Calculated properties

| Compound | Symmetry | Functional | Result |
|---|---|---|---|
| YAgZnF6 | P-31c | r²SCAN | pressure derivative of the band gap -55.8 meV/GPa; calculated volume deformation potential of the band gap a$_V$ 2.08 eV; calculated direct-gap volume deformation potential a$_V$ 2.08 eV; bulk modulus −V(∂P/∂V) 37.3 GPa |
| lithium hexahydridoplatinate(IV) | Fm$\bar{3}$m | r²SCAN | pressure derivative of the band gap -84.1 meV/GPa; calculated volume deformation potential of the band gap a$_V$ 2.79 eV; calculated direct-gap volume deformation potential a$_V$ -0.02 eV; bulk modulus −V(∂P/∂V) 33.2 GPa |
| Mn$_2$GaCrO$_6$ | P1 | r2SCAN+U | pressure derivative of the band gap -1.5 meV/GPa; calculated volume deformation potential of the band gap a$_V$ 0.30 eV; calculated direct-gap volume deformation potential a$_V$ 0.63 eV; volume dependence of the magnetic moment, ∂ln m/∂ln V 0.26; bulk modulus −V(∂P/∂V) 202 GPa |
| Na2Y3(TeO3)4Cl3 | C2/c | r²SCAN | pressure derivative of the band gap 6.5 meV/GPa; calculated volume deformation potential of the band gap a$_V$ -0.31 eV; calculated direct-gap volume deformation potential a$_V$ -0.31 eV; bulk modulus −V(∂P/∂V) 48.0 GPa |
| Rb3Mg2Br2Cl5 | I4/mmm | r2SCAN+rVV10 | pressure derivative of the band gap 156 meV/GPa; calculated volume deformation potential of the band gap a$_V$ -4.43 eV; calculated direct-gap volume deformation potential a$_V$ -4.48 eV; bulk modulus −V(∂P/∂V) 28.3 GPa |
| MnB$_2$S$_4$O$_{16}$ | P2$_1$/c | r2SCAN+U | pressure derivative of the band gap -65.6 meV/GPa; calculated volume deformation potential of the band gap a$_V$ 2.10 eV; calculated direct-gap volume deformation potential a$_V$ 2.03 eV; volume dependence of the magnetic moment, ∂ln m/∂ln V 0.01; bulk modulus −V(∂P/∂V) 32.0 GPa |
| Sr$_2$BiGaSe$_5$ | Cmc2$_1$ | r2SCAN+rVV10 | pressure derivative of the band gap -19.8 meV/GPa; calculated volume deformation potential of the band gap a$_V$ 0.88 eV; calculated direct-gap volume deformation potential a$_V$ 0.65 eV; bulk modulus −V(∂P/∂V) 44.5 GPa |
| AgZn$_2$WO$_6$ | C2/m | r²SCAN | pressure derivative of the band gap 0.6 meV/GPa; calculated volume deformation potential of the band gap a$_V$ -0.07 eV; calculated direct-gap volume deformation potential a$_V$ -0.45 eV; volume dependence of the magnetic moment, ∂ln m/∂ln V 0.36; bulk modulus −V(∂P/∂V) 112 GPa |
| C$_{12}$H$_{13}$N$_3$O | P$\bar{1}$ | r2SCAN+rVV10 | pressure derivative of the band gap -90.9 meV/GPa; calculated volume deformation potential of the band gap a$_V$ 1.07 eV; calculated direct-gap volume deformation potential a$_V$ 0.83 eV; bulk modulus −V(∂P/∂V) 11.8 GPa |
| Ag2WO2F4 | Pbcn | r²SCAN | pressure derivative of the band gap -71.2 meV/GPa; calculated volume deformation potential of the band gap a$_V$ 3.45 eV; calculated direct-gap volume deformation potential a$_V$ 3.45 eV; bulk modulus −V(∂P/∂V) 48.4 GPa |
| Si$_2$NCl$_5$ | P2$_1$/c | r2SCAN+rVV10 | pressure derivative of the band gap 56.4 meV/GPa; calculated volume deformation potential of the band gap a$_V$ -0.51 eV; calculated direct-gap volume deformation potential a$_V$ -0.55 eV; bulk modulus −V(∂P/∂V) 9.0 GPa |
| AuF2 | Immm | r2SCAN+rVV10 | pressure derivative of the band gap 3.7 meV/GPa; calculated volume deformation potential of the band gap a$_V$ -0.12 eV; calculated direct-gap volume deformation potential a$_V$ -0.08 eV; volume dependence of the magnetic moment, ∂ln m/∂ln V -0.19; bulk modulus −V(∂P/∂V) 31.2 GPa |
| La$_4$Ti$_3$O$_8$S$_4$ | C2 | r²SCAN | pressure derivative of the band gap -54.7 meV/GPa; calculated volume deformation potential of the band gap a$_V$ 5.08 eV; calculated direct-gap volume deformation potential a$_V$ 5.28 eV; bulk modulus −V(∂P/∂V) 92.8 GPa |
| Sr$_5$Ca$_3$Si$_4$ | Pm | r²SCAN | pressure derivative of the band gap -31.5 meV/GPa; calculated volume deformation potential of the band gap a$_V$ 1.11 eV; calculated direct-gap volume deformation potential a$_V$ 1.11 eV; bulk modulus −V(∂P/∂V) 35.3 GPa |
| wurtz-kesterite Li$_2$ZnSnS$_4$ | - | r²SCAN | pressure derivative of the band gap 36.8 meV/GPa; calculated volume deformation potential of the band gap a$_V$ -1.54 eV; calculated direct-gap volume deformation potential a$_V$ -1.54 eV; bulk modulus −V(∂P/∂V) 41.9 GPa |
| BaCuV$_2$O$_7$ | Pnma | r²SCAN | pressure derivative of the band gap 5.6 meV/GPa; calculated volume deformation potential of the band gap a$_V$ -0.46 eV; calculated direct-gap volume deformation potential a$_V$ -0.76 eV; volume dependence of the magnetic moment, ∂ln m/∂ln V 0.03; bulk modulus −V(∂P/∂V) 80.8 GPa |